The removal of one surface atom as RuI3(g) on I-covered Ru(10-10) at a coverage of 4.4 I atoms/nm², starting from the clean surface (0.92 nm² cell) was studied in RPBE//r2SCAN+rVV10 (remark: not checked against measurements; an upper bound; r2SCAN+rVV10's magnetism here may be an artefact), where its removal energy (at the easiest site found, with any ligands taken from the surface) equals 8.08 eV.
An O atom (bonded to 1 In and 2 Ga; 2.60 Å from the defect) at interstitial H (charge -1; as H on metal; nearest metals In at 1.7 Å, In at 3.0 Å, Ga at 3.1 Å, Ga at 3.3 Å and Ga at 3.6 Å) in In-Ga-Zn oxide (amorphous, 2:3:1 metal atomic ratio) was studied in r²SCAN (remark: such values missed their lab check; a learned potential made the glass; usually not the lowest form at this charge), where its quadrupole coupling C_Q of ¹⁷O equals 5.38 MHz and its field-gradient asymmetry η equals 0.30.